Calculated properties

Q: What does rev-vdW-DF2 give for AsSe2 [C2/m] (under 2 GPa pressure)?
A: The cell volume per atom is 23.7 Å³ per atom.

Q: What does DFT (r2SCAN) give for NbW4 [I4/m]?
A: The average DOS within approximately ±0.2 eV of the Fermi level is 0.365 states/eV per atom, the Hill-averaged shear modulus G_H is 133.2 GPa, the Young's modulus E in the Hill approximation is 346.1 GPa, the C11 is 471.1 GPa, the C12 is 205.6 GPa and the C13 is 182.5 GPa.

Q: What does BEEF-vdW give for BaSrMnZn2As2O2 [I4mm] (-0.5% biaxial strain parallel to (001))?
A: The highest spin moment of any atom is 4.218 μ_B.

Q: What does DFT (PBEsol) give for Y2NBi [P4/nmm] (shear strain of +6.75% between the [100] and [001] directions)?
A: The average DOS within approximately ±0.2 eV of the Fermi level is 0.112 states/eV per atom, the strain energy is 6.774 meV/atom and the shear stress τ is 1.397 GPa.

Q: What does DFT (PBEsol) give for Ba2CdH6 [I4/mmm]?
A: The harmonic mean of the directional hole effective masses is 0.239 m_0.

Q: What does r2SCAN+rVV10 give for TiMnTe4 [P-3m1]?
A: The average DOS within approximately ±0.2 eV of the Fermi level is 0.491 states/eV per atom, the spin polarisation of the electronic states near the Fermi level is 54.57 % and the highest spin moment of any atom is 3.557 μ_B.

Task: estimate the DFT (r2SCAN) result for VCoNiSi3 [R3m] (+1.5% strain applied along the [1-100] axis).
Answer: cell volume per atom 13.1 Å³ per atom

Q: What does DFT-LDA give for CdMgSeTe [Pmn2_1]?
A: The harmonic mean of the directional hole effective masses is 0.493 m_0.

Q: What does DFT (PBEsol) give for MgIrRuMnC [Pmmm] (remark: not the ground state)?
A: The E_f is -0.06 eV atom⁻¹.

Task: estimate the vdW-DF-C09 result for Ba2CdO3 [I4/mmm] (lattice parameters set to Sr2CdO3 values).
Answer: Hill-averaged shear modulus G_H 28.70 GPa, Young's modulus E in the Hill approximation 81.29 GPa, C11 204.6 GPa, C12 159.7 GPa and C13 102.0 GPa

Q: What does DFT (PBEsol) give for Fe5RhPt2 [I4/mmm] (+2% biaxial strain parallel to (001), zero out-of-plane strain)?
A: The net magnetization is 1.88 μ_B/atom.

Task: estimate the revPBE0 result for HoSb2O4Cl [P4/mmm].
Answer: net magnetization 0.50 μ_B/atom